First-principles data

| compound | space group | system | method | remark | result |
|---|---|---|---|---|---|
| Cu2GeS2Te2Zn | C2 | - | HSE06 | - | calculated band gap 1.02 eV |
| O13P3V3Zn | P21 | - | r2SCAN+U | the magnetic order is undecided | largest atomic moment 1.60 μB; magnetisation 0.29 T; lead of parallel spins over the best other order 0.0 meV per magnetic atom |
| Ca2Ta2O7 | Fd-3m | - | r2SCAN | - | formation energy -3.32 eV/atom |
| Ba2FeO6U | Fm-3m | interstitial Si atom | r2SCAN+U | - | binding energy of one added Si atom -0.75 eV; volume that one added Si atom takes up 43.7 Å³; change of the cell's net moment with one Si atom added -4 μB |
| Al8In7O32YZn8 | C2/m | (110) face | r2SCAN | - | surface energy 1.47 J/m2 |
| Sr16Ge15TaO48 | Fm-3m | - | r2SCANh | - | density 6.42 g/cm³; energy above competing phases 78 meV/atom |
| CoFe4O8Zn | R3m | element: O | r2SCAN+U | - | energy of a vacancy of O in a face 2.62 eV |
| BeHgTe2 | I-42d | - | HSE06+D3 | - | calculated least direct gap 1.91 eV; calculated band gap with spin-orbit coupling 1.61 eV; density 7.29 g/cm³; energy above competing phases 11 meV/atom |
| Sb4Te5S | Cm | - | HSE06 | - | calculated least direct gap 0.36 eV |
| C2UV | R-3m | - | r2SCAN | - | largest atomic moment 0.95 μB; magnetisation 0.00 T; size of the spin polarisation at Fermi level 0.00 %; lead of parallel spins over the best other order -13.6 meV per magnetic atom |
| SbZr | P63/mmc | - | r2SCAN | - | bulk modulus 98 GPa |
| Ba4O12PtTi3 | R-3m | - | r2SCAN | - | formation energy -2.99 eV/atom |
| Ba3CoO5 | I4/mcm | - | HSE06 | - | volume 17.2 Å³/atom |
| Al7Cd8InSb8Te8 | P1 | - | HSEsol | - | volume 31.4 Å³/atom |
| AuBi2Pb2Pd3 | Cm | - | r2SCAN | - | density 12.79 g/cm³; energy above competing phases 41 meV/atom; cohesive energy 3.45 eV/atom; states at Fermi level 0.39 per eV per atom |
| Ag2S4SnSr | I222 | - | a fit to the RPA's screening (on r2SCAN's bands) | - | inverse range of the screening 1.26 Å⁻¹ |
| Si2TaZr2 | P4/mbm | - | r2SCAN | - | elongation of the equilibrium shape 1; flatness of the equilibrium shape 1.03; share of the equilibrium shape on its main form of face 39 %; mean surface energy of the equilibrium shape 2.315 J/m²; formation energy of a 5 nm particle -0.565 eV per atom; sphericity of the equilibrium shape 0.96 |
| FeTeTi | F-43m | Co-for-Fe substitution | derived from HSE06, and from a hydrogen-like model (on r2SCAN's band mass), and from the study of a defect (r2SCAN, against HSE06's band edges) | - | formation energy of the ionised donor at the conduction-band bottom 1.06 eV |
| Ag8CrGa7O16 | R-3m | - | HSE06 | - | volume 12.0 Å³/atom |
| Zn5TeSe4 | I-4 | - | HSE06 | - | calculated least direct gap 2.32 eV; calculated band gap with spin-orbit coupling 2.13 eV |
| Mg2NSc6 | Fm-3m | (111) face | r2SCAN | - | surface energy 1.28 J/m2 |
| Gd2HfO5 | Cmcm | - | HSE06 | - | volume 16.0 Å³/atom |
| Au8Br7CoCs8I16 | P1 | - | HSE06 | - | calculated band gap 0.29 eV |
| AlCuP2S6 | P21 | - | r2SCAN+rVV10 | - | net magnetic moment 0.00 μB/atom |